First-principles data

| Formula | Symmetry | System | Functional | Remark | Result |
|---|---|---|---|---|---|
| Ga₃BNSb₃ | Amm2 | - | optB86b-vdW | - | electronic DOS in a window of about ±0.2 eV centered on the Fermi energy 0.205 states/eV per atom |
| Li3Lu2ScPt3Ge3 | Imm2 | - | PET-OMAD-S (machine-learned potential) | - | lowest Γ-point phonon frequency excluding acoustic modes (imaginary reported as negative) 42.38 1/cm |
| CaO₂ (calcium peroxide) | Immm | - | HISS | - | computed direct band gap 5.973 eV |
| GaAl₂N₃ | P3m1 | at 4.5 GPa | DFT-r2SCAN | - | mean atomic volume 10.5 Å³ per atom |
| Li₂CdPbBr₆ | R3 | - | optB88-vdW | - | mean atomic volume 28.3 Å³ per atom |
| Pd₂Ag₂Al | I4/mmm | +1.5% shear strain between [100] and [001] | DFT-HSE06 | - | computed band gap E_g 0.00 eV |
| TaTi₅C₃N₃ | P4mm | - | PET-MAD-S 1.6 (machine-learned potential) | - | mean atomic volume 10.1 Å³ per atom |
| SrIn2I4 | C2/m | - | r2SCAN+rVV10 | - | mean atomic volume 41.8 Å³ per atom |
| Sr₂NiP | Amm2 | - | DFT-PBEsol | - | bulk modulus B 42 GPa |
| BaCd2O3 | Immm | - | DFT (LDA) | - | shear modulus (VRH average) 38.40 GPa; polycrystalline Young's modulus (Hill) 104.0 GPa; ν_VRH 0.355; longitudinal sound speed in the polycrystalline material 4.705 km s⁻¹; shear sound speed (polycrystalline) 2.233 km s⁻¹ |
| BeAg2GeTe3Se | P1 | on the lattice of BeAg2SnTe3Se | DFT-r2SCAN | - | lowest Γ-point phonon frequency excluding acoustic modes (imaginary reported as negative) 33.22 1/cm |
| BaRhO6I | P312 | - | DFT-PBEsol | without LO-TO splitting | highest phonon wavenumber at q = 0 (without LO–TO splitting) 648 1/cm |
| K₃LuBi₂O₈ | P3̄m1 | - | DFT (LDA) | - | computed band gap E_g 1.29 eV |
| MoMnFeAl | P4mm | +3.6% biaxial strain in the (100) plane | DFT-HSE06 | without LO-TO splitting | highest phonon wavenumber at q = 0 (without LO–TO splitting) 345 1/cm |
| CdZn₂S₂Se | I4̄m2 | - | DFT-HSE06 | - | computed direct band gap 2.425 eV |
| InCu | P6₃/mmc | - | DFT-r2SCAN | - | lowest Γ-point phonon frequency excluding acoustic modes (imaginary reported as negative) 100.6 1/cm |